Calculations on a Cl atom (in Cl3Si; bonded to Si, and to Hf of the surface; one of 2 alike) of reacted SiCl4 (split into Cl3Si (on Hf and O) and Cl (with no bond to the surface)) on hydroxyl-covered m-HfO₂(1̄11) with terminal OH at 2.3/nm², bridging OH at 2.3/nm² and H₂O at 2.3/nm² (θ = 0.76 nm⁻²) with PBEsol ΔSCF on r2SCAN+rVV10 geometries (remark: not checked against measurements; other products may be lower) yield a core-level Cl 2p3/2 binding-energy shift (relative to Cl bonded to Si in gaseous SiCl4) of -2.60 eV.